crystal  space group  system  theory  result
Ta2O3Cl3  P4/mmm  start: HSE06  G0W0@HSE06  lowest direct HSE06+G0W0 bandgap 3.02 eV; Eg^dir − Eg (HSE06+G0W0) 0.08 eV
Cl6Cs2Th  #164  -  HSE  calculated band-gap energy 6.3 eV
Ag9Sr2Zn8  #166  -  r²SCAN  average volume per atom 19 A^3/atom
LiLuO2  #14  -  HSE  net magnetic moment μ 0.0 Bohr magnetons per atom